Benchmark for Sc2(SO4)3 (R-3)

Density
- calculated, DFT (r2SCAN): 2.52 g/cm³
- expt.: 2.58 g/cm³ (293 K)
- expt.: 2.579 g/cm³

Formation energy
- calculated, DFT (r2SCAN): -2.248 eV/atom
- expt.: -881 kcal/mol, or -2.247 eV/atom (formation enthalpy, 298 K, solution calorimetry)